First-principles data

- TiMg2GeN4 [Pmn2_1]: GGA-PBEsol me* 1.20 m0
- ordered LiAlSe0.5Te1.5 [C2]: GGA-PBEsol me* 0.36 m0
- V2MgO6 [C2/m]: rSCAN (remark: doubtful) me* 3.00 m0
- InHgTlCl6 [P312]: SOGGA11 (remark: doubtful: it relaxed to a cell whose proportions differ from the given one's by over 8%) me* 1.24 m0
- CdSbSe2I [C2/m]: r²SCAN me* 0.30 m0
- Cs4Sb2O5 [Cm]: r²SCAN me* 1.00 m0
- ordered W0.5Mo0.5STe [Pm]: r2SCAN+D3(BJ) (remark: doubtful) me* 0.54 m0
- pyrochlore Sc2Si2O7 [Fd-3m]: rSCAN me* 1.81 m0
- Pb4CdS5 [Immm]: HSE me* 0.22 m0
- Ba3SiS3O2 [Cmm2]: r²SCAN me* 0.98 m0
- InBiSb2Se6 [Cm], 2D form, number of layers: 1: rVV10 me* 0.16 m0
- AlGaInAs3 [P3m1]: MGGAC me* 0.12 m0
- ordered GeS0.5Te0.5 [Pmc2_1], 2D form, number of layers: 1: DFT-LDA (remark: doubtful) me* 0.19 m0
- ordered Mg0.5Cd0.5S [Cm]: GGA-PBEsol me* 0.20 m0
- HfGeO4 [P4/nbm]: GGA-PBEsol (remark: doubtful) me* 0.66 m0
- BiYO2Se [Cmcm]: r²SCAN me* 0.59 m0